{"compound": "CsTlI2Br", "space_group": "P4/mmm", "method": "MACE-MPA-0 (machine-learned potential)", "polycrystalline shear modulus in the Voigt-Reuss-Hill approximation [GPa]": 4.64, "Young's modulus (Voigt–Reuss–Hill average) [GPa]": 12.68, "highest Γ-point phonon frequency of the simulation cell [cm-1]": 110.4, "Hill-averaged Poisson ratio": 0.367, "polycrystalline longitudinal sound velocity [km/s]": 2.166, "polycrystalline transverse sound velocity [km/s]": 0.992}
{"compound": "ordered Si0.375Ge0.625", "space_group": "No. 215", "method": "MACE-MPA-0 (machine-learned potential)", "polycrystalline shear modulus in the Voigt-Reuss-Hill approximation [GPa]": 43.35, "Young's modulus (Voigt–Reuss–Hill average) [GPa]": 109.3, "ΔH_mix from the Fd-3m end members Si and Ge [meV/atom]": 16.77, "Hill-averaged Poisson ratio": 0.261, "calculated Vickers hardness (empirical relation) [GPa]": 6.546, "polycrystalline longitudinal sound velocity [km/s]": 5.642}